crystal	symmetry	theory	result
Cu1 Ge1 Pd1 Rh1	F-43m, #216	r2SCAN	wavelength (dip in reflectance) 650 nm; reflectance (dip in reflectance) 50 %
Ir2 Sc3 Si4	C2/m, #12	r2SCAN	absorption of a small sphere in water (400 to 700 nm) 14 μm²/μm³; absorption of a small sphere in water (700 to 1350 nm) 5.7 μm²/μm³